DFT results

GaAlBAs3 (Imm2), neutral Al_{Ga} center, pure-element reservoirs, 54-atom supercell / r²SCAN / formation enthalpy: -0.29 eV
In3Ga2Al2P7 (R3m), neutral In_{Ga} center (site 2 of 2), pure-element reservoirs, 42-atom supercell / MACE-MPA-0 (machine-learned potential) / formation enthalpy: 0.35 eV
NbWIrO9 (P3), neutral O_{i} center, pure-element reservoirs, 36-atom supercell / r²SCAN+rVV10 (remark: doubtful: it includes the strain energy of another functional's geometry) / formation enthalpy: 1.05 eV
SrRhGe3 (I4mm), neutral V_{Ge} center (4-fold site), pure-element reservoirs, 25-atom supercell / optB86b-vdW (remark: doubtful: it includes the strain energy of another functional's geometry) / formation enthalpy: 1.83 eV
Ga3PAs2 (C222), neutral V_{As} center (site 1 of 3), pure-element reservoirs, 24-atom supercell / HSE (remark: doubtful: it includes the strain energy of another functional's geometry) / formation enthalpy: 3.59 eV
V2W5Mo5 (C2/m), neutral v_{V} center, pure-element reservoirs, 36-atom supercell / PET-MAD-S 1.6 (machine-learned potential) / formation enthalpy: 3.95 eV
Sc3Cu2Al7 (C2/m), neutral Sc vacancy (16-fold site), 36-atom cell, from the pure elements / GGA-PBEsol / formation enthalpy: 3.00 eV
Cu6NbO8 (Fm-3m), neutral V_{Cu} center, pure-element reservoirs, 30-atom supercell / HSE (remark: doubtful: it includes the strain energy of another functional's geometry) / formation enthalpy: -0.14 eV